First-principles data

According to HSE06, a neutral vacancy on the arsenic sublattice (VAs) in monoclinic SrAsH [P2<sub>1</sub>/m, #11] (48 atoms per supercell, pure elements as reference) (remark: doubtful: it includes the strain energy of another functional's geometry) has a defect formation enthalpy ΔH<sub>f</sub> of 2.3 eV.

According to PBEsol, a neutral vacancy on the iridium sublattice (VIr) in tetragonal SrIr<sub>2</sub>Si<sub>2</sub> [I4/mmm, #139] (25 atoms per supercell, pure elements as reference) has a defect formation enthalpy ΔH<sub>f</sub> of 2.5 eV.

At the PBEsol level, a neutral vacancy on the indium sublattice (VIn) in hexagonal Mg<sub>3</sub>Ir<sub>2</sub>RhIn<sub>3</sub> [P-62m, #189] (27 atoms per supercell, pure elements as reference) (remark: doubtful) shows a defect formation enthalpy ΔH<sub>f</sub> of 2.1 eV.

At the PBEsol level, a neutral vacancy on the magnesium sublattice (VMg) in tetragonal MgAu<sub>5</sub>Al [P4/mmm, #123] (28 atoms per supercell, pure elements as reference) (remark: doubtful) shows a defect formation enthalpy ΔH<sub>f</sub> of 2.3 eV.

At the PET-OMat-S (machine-learned potential) level, a neutral vacancy on the nitrogen sublattice (VN) (next to 1 Hf and 5 Ti) in triclinic ordered Hf<sub>0.5</sub>Ti<sub>2.5</sub>N<sub>2</sub> [P-1, #2] (30 atoms per supercell, pure elements as reference) shows a defect formation enthalpy ΔH<sub>f</sub> of 3.9 eV.

At the HSE06 level, neutral hydrogen at an interstitial site (H<sub>i</sub>) in tetragonal WPt<sub>6</sub>Ni [P4/mmm, #123] (32 atoms per supercell, pure elements as reference) (remark: doubtful: it includes the strain energy of another functional's geometry) shows a defect formation enthalpy ΔH<sub>f</sub> of 0.3 eV.

At the r2SCAN level, a neutral vacancy on the bismuth sublattice (VBi) in trigonal InSnBi [P3m1, #156] (27 atoms per supercell, pure elements as reference) shows a defect formation enthalpy ΔH<sub>f</sub> of -0.5 eV.

At the PET-OMAD-S (machine-learned potential) level, a neutral vacancy on the lead sublattice (VPb) (site 4 of 4) in monoclinic Pb<sub>4</sub>Sn<sub>3</sub>S<sub>6</sub>Se [Cm, #8] (42 atoms per supercell, pure elements as reference) shows a defect formation enthalpy ΔH<sub>f</sub> of 0.9 eV.

According to SevenNet-l3i5 (machine-learned potential), neutral nitrogen at an interstitial site (N<sub>i</sub>) in monoclinic La<sub>2</sub>PtGa [P2<sub>1</sub>/m, #11] (32 atoms per supercell, pure elements as reference) has a defect formation enthalpy ΔH<sub>f</sub> of -1.8 eV.

At the HSE06 level, a neutral scandium antisite on the arsenic site (ScAs) in hexagonal ordered Sc<sub>5</sub>Sb<sub>1.5</sub>As<sub>1.5</sub> [P-62m, #189] (32 atoms per supercell, pure elements as reference) (remark: doubtful: it includes the strain energy of another functional's geometry) shows a defect formation enthalpy ΔH<sub>f</sub> of 4.0 eV.

At the HSE06 level, a neutral Mg vacancy (next to 10 Mg and 2 Ni) in Mg5Ni [P-62m] (36-atom cell, Ni-rich) (remark: doubtful: it includes the strain energy of another functional's geometry) shows a defect formation enthalpy ΔH<sub>f</sub> of 0.5 eV.

According to r2SCAN, a neutral vacancy on the fluorine sublattice (VF) in monoclinic KMnF<sub>2</sub>Cl<sub>2</sub> [C2/m, #12] (24 atoms per supercell, pure elements as reference) (remark: not the ground state) has a defect formation enthalpy ΔH<sub>f</sub> of 3.3 eV.

According to PBEsol, a neutral potassium antisite on the strontium site (KSr) (site 2 of 2) in rhombohedral KSr<sub>2</sub>InBr<sub>6</sub> [R3, #146] (30 atoms per supercell, pure elements as reference) has a defect formation enthalpy ΔH<sub>f</sub> of 2.5 eV.

At the SCAN level, a neutral magnesium antisite on the aluminum site (MgAl) in monoclinic Mg<sub>6</sub>ZnAl [C2/m, #12] (32 atoms per supercell, pure elements as reference) (remark: doubtful: it includes the strain energy of another functional's geometry) shows a defect formation enthalpy ΔH<sub>f</sub> of 0.1 eV.

At the r2SCAN-L level, a neutral vacancy on the magnesium sublattice (VMg) (site 1 of 2) in monoclinic Mg<sub>2</sub>HgZnTe<sub>4</sub> [Pm, #6] (32 atoms per supercell, pure elements as reference) (remark: doubtful: it includes the strain energy of another functional's geometry) shows a defect formation enthalpy ΔH<sub>f</sub> of 3.7 eV.

At the PBEsol level, a neutral indium antisite on the scandium site (InSc) in rhombohedral Sc<sub>2</sub>In<sub>2</sub>S [R-3m, #166] (35 atoms per supercell, pure elements as reference) shows a defect formation enthalpy ΔH<sub>f</sub> of 1.8 eV.

At the PET-OMat-S (machine-learned potential) level, a neutral vacancy on the barium sublattice (VBa) in rhombohedral BaPd<sub>2</sub>Al [R-3m, #166] (52 atoms per supercell, pure elements as reference) shows a defect formation enthalpy ΔH<sub>f</sub> of 2.5 eV.

At the r2SCAN level, neutral hydrogen at an interstitial site (H<sub>i</sub>) in trigonal AcHgO<sub>6</sub>I [P312, #149] (27 atoms per supercell, pure elements as reference) shows a defect formation enthalpy ΔH<sub>f</sub> of 2.0 eV.

According to LDA, a neutral Hf vacancy in Hf2ZnC [R-3m] (28-atom cell, from the pure elements) (remark: doubtful: it includes the strain energy of another functional's geometry) has a defect formation enthalpy ΔH<sub>f</sub> of 5.6 eV.

At the LDA level, a neutral Al vacancy (site 1 of 2) in ScInAlN3 [P3m1] (36-atom cell, from the pure elements) (remark: doubtful: it includes the strain energy of another functional's geometry) shows a defect formation enthalpy ΔH<sub>f</sub> of 8.8 eV.

At the N12 level, a neutral vacancy on the rhodium sublattice (VRh) in tetragonal CaMnRhP<sub>2</sub> [I-4m2, #119] (25 atoms per supercell, pure elements as reference) (remark: doubtful: it includes the strain energy of another functional's geometry) shows a defect formation enthalpy ΔH<sub>f</sub> of 2.6 eV.

At the PBEsol level, a neutral zinc antisite on the calcium site (ZnCa) in triclinic SrCaZn<sub>2</sub>As<sub>3</sub> [P-1, #2] (28 atoms per supercell, pure elements as reference) shows a defect formation enthalpy ΔH<sub>f</sub> of 3.2 eV.

At the PBEsol level, a neutral vacancy on the germanium sublattice (VGe) in tetragonal Mn<sub>2</sub>CuGe [P4/mmm, #123] (32 atoms per supercell, pure elements as reference) shows a defect formation enthalpy ΔH<sub>f</sub> of 3.2 eV.

At the r2SCAN+D3(BJ) level, a neutral vacancy on the hydrogen sublattice (VH) (site 1 of 2) in monoclinic H<sub>3</sub>CuZnO<sub>3</sub>Cl [P2<sub>1</sub>/m, #11] (36 atoms per supercell, pure elements as reference) shows a defect formation enthalpy ΔH<sub>f</sub> of 2.1 eV.